Computed values

1. VMoO5 (vanadyl molybdate) (P4/n), free-standing 2D crystal, N = 2 layers: rVV10 magnetic moment per atom 0.1 μB/atom
2. MoWN2 (P-6m2), W_Mo⁰ center, relative to the pure elements, supercell of 32 atoms: RPBE (remark: doubtful: it includes the strain energy of another functional's geometry) formation enthalpy 0.5 eV
3. Hf3ZrN4 (Pm-3m): PET-OMat-S (machine-learned potential) modulus of rigidity (Hill average) 133.8 GPa, Young's modulus E in the Hill approximation 340.9 GPa, highest Γ-point phonon frequency of the simulation cell 496.7 1/cm, alloy formation enthalpy from the Fm-3m parent compounds HfN and ZrN 1.206 meV per atom, Voigt-Reuss-Hill Poisson ratio ν_VRH 0.274, longitudinal wave velocity of the polycrystalline aggregate 5.976 km s⁻¹
4. (110)-oriented CsCl-type ruthenium monoaluminide surface, 4.2 Å thick layer: GGA-PBE near-Fermi-level density of states (DOS, window half-width ≈ 0.2 eV) 1.573 states/eV per atom
5. Ta2Si (ditantalum silicide) (I4/mcm), Ni_Si center, 1/8 substitution: GGA-PBE near-Fermi-level density of states (DOS, window half-width ≈ 0.4 eV) 0.558 states/eV per atom
6. rock-salt zinc monoxide: GGA-PBE a 4.338 Å; vs observed: a = 4.28 Å (rock salt, high-pressure allotrope)
7. InAl2GaO6 (Cm): GGA-PBE avg. distance from Al to its 4 NNs 1.796 Å
8. Pt2GeSi (Pm), Sb_Ge center (site 3 of 4), 25% Sb substitution: TPSS near-Fermi-level density of states (DOS, window half-width ≈ 0.4 eV) 0.301 states/eV per atom